Computed values

NiPtCoRu (No. 25) by PET-OMat-S (machine-learned potential) → bulk modulus 204 GPa
AlIn₂N₃ (No. 119), on the lattice of Ga2AlN3 by PBE → bulk modulus 326 GPa
Cu4InBi (F-43m) by PET-OMat-S (machine-learned potential) → bulk modulus 90 GPa
Al₈C₃Si₃ (No. 12) by SevenNet-0 (machine-learned potential) (remark: doubtful: it relaxed to a cell whose proportions differ from the given one's by over 8%) → bulk modulus 83 GPa
Ir₆NbGe₆ (No. 191) by MACE-MPA-0 (machine-learned potential) → bulk modulus 235 GPa
Bi₂Mn₃Zr₃ (No. 155) by SevenNet-0 (machine-learned potential) → bulk modulus 86 GPa
Li2CaSi (Pm-3m) by MACE-MPA-0 (machine-learned potential) → bulk modulus 32 GPa
Zn₅Mg₃Se₈ (No. 6) by MACE-MPA-0 (machine-learned potential) → bulk modulus 52 GPa